| crystal | symmetry | system | theory | remark | result |
|---|---|---|---|---|---|
| Ru2Zn11In | #51 | intermediate defect pair | r2SCAN+D3(BJ)-ATM+SOC | - | average DOS within approximately ±0.4 eV of the Fermi level 0.354 states/eV per atom |
| Y2Ir5P2 | #123 | neutral native P interstitial, supercell of 36 atoms | DFT (r2SCAN) | - | displacement d_max of the most displaced host atom 0.960 Å |
| Rh3Ni | #139 | (100) slab, 3.7 Å thick | optPBE-vdW | doubtful | magnetization M 0.3 Bohr magnetons per atom |
| LaScO3 | R-3 | - | DFT-PBEsol | - | second-order elastic constant C44 46.57 GPa; Hill-averaged Poisson ratio 0.346; v_L (polycrystal) 6.017 km s⁻¹; polycrystalline transverse sound velocity 2.921 km s⁻¹; elastic Debye temperature θ_D 404.9 K |
| Ga8TaTe7 | #164 | two solute atoms far from each other | SCAN+rVV10 | doubtful: it includes the strain energy of another functional's geometry | pair interaction energy (negative = attractive) -3.318 eV |
| Na2PdCl6 | - | 2D form | DFT-PBEsol | - | CBM depth below vacuum 5.8 eV |
| Mg2Rh | #139 | (110) slab, 11.2 Å thick | WC | doubtful: it includes the strain energy of another functional's geometry | surface energy per unit area 1.5 J m-2 |
| TiMo7 | #166 | neutral vacancy on the Ti sublattice, supercell of 32 atoms | r2SCAN+SOC | - | average DOS within approximately ±0.4 eV of the Fermi level 0.631 states/eV per atom |